1. HfO₂ (space group Pca2₁), complex formed by Hf-site Mg and Hf-site Sc (Mg_{Hf}–Sc_{Hf}), charge 0, spin 1/2, about C1 symmetry: PBEsol on HSE06 geometries (remark: a lower, rearranged state exists; the electron may be partly the host's own) spin population summed over all Hf atoms -0.03 electrons, spin population summed over all Mg atoms 0.00 electrons, spin population summed over all O atoms 1.03 electrons, spin population summed over all Sc atoms 0.00 electrons